Computed values

Q: What does r2SCAN+rVV10 give for SiH2(NEt2)2 adsorbed on bare Ru(0001) (coverage 0.63 per nm², intact) (remark: at best metastable, as a reacted form is lower in r2SCAN+rVV10)?
A: The surface distortion energy is 0.03 eV, the distortion energy of the adsorbate, E_dist,ads is 0.28 eV, the interaction energy of the deformed adsorbate and surface is -1.88 eV and the change in nonlocal dispersion energy on adsorption is -0.98 eV.

Q: What does r2SCAN+rVV10 give for the reaction O-H* + Hf(OiPr)4 → O-Hf(OiPr)3* + iPrOH (Hf(OiPr)4 = tetraisopropoxohafnium) on methyl-functionalized amorphous SiO₂ (model of SiOCH) with 2.8 Si-CH₃/nm² and 1.4 OH/nm² (surface cell area 1.45 nm²) (remark: one patch of a glass that a learned potential made; the slab may have a lower form)?
A: The dTS(H–O) of the bond formed in the reaction is 1.25 Å, the dTS(Hf–O) of the bond formed in the reaction is 2.39 Å, the O–H separation at the saddle point for the bond that breaks is 1.17 Å, the Hf–O separation at the saddle point for the bond that breaks is 2.11 Å, the lower limit on the imaginary-mode wavenumber at the TS is 579 1/cm and the ΔE_ZPE of the transition state with respect to the isolated reactants is -0.02 eV.

Task: estimate the r2SCAN (VASP) result for one Sb atom replacing one Si atom at the (0001)-plane stacking fault SF(4,1) in SiC (silicon carbide) (P6₃mc) (polytype 4H, Zhdanov numbers along the outward normal of the Si face, net charge +1).
Answer: net atomic charge of Sb from Bader analysis, site nearest the fault plane 1.7 e, minimum Sb–C separation for the site nearest the fault plane 2.060 Å, Sb off-site displacement (site nearest the fault plane) 0.00 Å, Bader charge of Sb far from the fault 1.7 e, d_min(Sb–C) far from the fault 2.061 Å and off-site shift Δr(Sb) at a site remote from the fault 0.00 Å

Q: What does r²SCAN give for the Ga_Zr defect in ZrSiO₄ (zirconium silicate) (I4₁/amd)?
A: The number of unpaired electrons in the +1 charge state is 0.0, the number of unpaired electrons in the 0 charge state is 1, the number of unpaired electrons in the -1 charge state is 0.0, the number of unpaired electrons in the -2 charge state is 1, the number of unpaired electrons in the -3 charge state is 0.0 and the m_loc(Ga), q = -2, PAW-sphere projection is 0.52 μB.

Q: What does r2SCAN + Landauer transport give for O at the Σ17 (530)[001] symmetric tilt grain boundary in bcc Mo (interstitial, 1.15 solute atoms per nm²) (remark: this method missed its lab check on pure metals' clean boundaries; may not be converged)?
A: The ΔRA relative to the clean boundary is 0.009 fΩ m², the specific resistance is 0.869 fΩ m², the mean electron reflection probability is 51.0 % and the G/A (Landauer) is 0.5867 ×10¹⁵ S/m².

Task: estimate the r2SCAN+rVV10 result for a single Ir adatom on Ta(110) (remark: this method missed its lab check on barriers).
Answer: lowest hopping diffusion barrier 0.792 eV

Q: What does ωB97M-V/SMD//B3LYP-D4 give for the third transition state in the aqueous cleavage of the Si-Si bond of SiH(OH)-SiH2 in the ring SiH(OH)(SiH2)3 (a cluster model of amorphous silicon) by F⁻ (3 further explicit waters, etchant at 1 mol/L, associative path; at this point: H transfer)?
A: The partial charge on the central Si from IAO population analysis is 1.25 e and the IAO partial charge of the leaving silicon atom is -0.13 e.

Q: What does LDA give for wurtzite ZnO with 16.7% Na and 16.7% Al on the cation sublattice (no applied stress, one SQS realization with cell contents Zn₃₂Na₈Al₈O₄₈) (remark: the same calculation in r2SCAN+rVV10 missed its lab check)?
A: The ordinary component of the high-frequency dielectric tensor, E ⊥ c is 4.18 and the out-of-plane optical dielectric constant (parallel to c) is 4.27.

Q: What does r2SCAN with HSE06 band edges give for the Auᵢ defect in rutile titanium dioxide (Δμi = 0 for all elements, relative to the elemental phases) (remark: a lower state may be missing; not checked against measurements)?
A: The ΔHf (EF = E_VBM + Eg/2) is 4.13 eV and the favored charge state for the Fermi level at the gap center is 3 e.

Q: What does rev-vdW-DF2 give for a 4-layer stack of BN in Ab Ca Ac Ca stacking (anion positions in capital letters, lowest atomic plane first) (remark: not checked against measurements)?
A: The calculated E_gap is 4.27 eV.

Task: estimate the r²SCAN result for an O atom (bonded to 1 In and 2 Ga; 2.78 Å from the defect) at an O vacancy holding two H (charge 0; as two H on metals; the missing O was bonded to 1 In, 1 Ga and 2 Zn; nearest metals In at 1.9 Å, Ga at 2.0 Å, Zn at 2.1 Å, Zn at 2.2 Å and Zn at 3.6 Å) in non-crystalline In–Ga–Zn oxide with [In]:[Ga]:[Zn] = 2:1:1 (remark: not checked against measurements; a learned potential made the glass; with the core hole its sign may differ).
Answer: initial-state ΔBE(O 1s) vs. the O mean in the defect-free film -0.14 eV and O 1s binding energy shift without final-state effects, relative to the same atom in the absence of the defect -0.05 eV

Task: estimate the DD-r2SCAN result for the Agᵢ defect in m-hafnium oxide (lowest-energy configuration for each charge state) (remark: the supercell may bias an open shell's anisotropy; not checked against measurements).
Answer: biaxial strain coefficient of the formation energy ((001) plane, tensile strain positive) in charge state +2, Fermi energy at the valence-band maximum -175 meV/% and strain derivative of the defect formation energy under uniaxial tension along [100], charge state +2, Fermi level at the VBM -39 meV/%

Q: What does RPBE//r2SCAN+rVV10 give for the reaction SiH2Cl2(g) → SiHCl2* + H* (dissociative adsorption) at the two atoms of one dimer (bare Si and bare Si) on adsorbate-free Si(001)-2×1 with one P atom on the nearest crystallographically similar top site not bonded to the site (2.36 nm² supercell) (remark: not checked against measurements)?
A: The ΔE_ads before reaction (negative if bound) is 0.21 eV and the ΔE_rxn from the separated reactants to the product is -1.69 eV.

Task: estimate the HSE result for YNiC₂ (Amm2) (structure optimized with r2SCAN, axes chosen so that c > b > a) (remark: the lattice has imaginary phonons at 295 K in one or more functionals).
Answer: G/A (ballistic) across (001) 0.131 ×10¹⁵ S/m², G/A (ballistic) across (100) 0.574 ×10¹⁵ S/m², G/A (ballistic) across (010) 0.276 ×10¹⁵ S/m², G/A (ballistic) across (110) 0.455 ×10¹⁵ S/m², G/A (ballistic) across (101) 0.496 ×10¹⁵ S/m² and G/A (ballistic) across (011) 0.233 ×10¹⁵ S/m²

Q: What does RPBE give for the V_Hf defect in HfAl (Cmcm) (remark: the same calculation in r2SCAN missed its lab check on diffusion in compounds; a lower path may exist)?
A: The migration energy along the b axis is 1.97 eV and the activation energy Q for diffusion ∥ b, defect formation energy plus migration barrier, stoichiometric compound at 300 °C is 4.66 eV.

Q: What does scalar-relativistic ωB97M-V give for a neutral Se atom interacting with a neutral Sb atom in vacuum (spin treatment: unrestricted, state: lowest found) (remark: unlike r2SCAN's)?
A: The net unpaired electron count at an internuclear distance of 0.45 Å is 3, the net unpaired electron count at an internuclear distance of 0.6 Å is 1 and the net unpaired electron count at an internuclear distance of 0.7 Å is 1.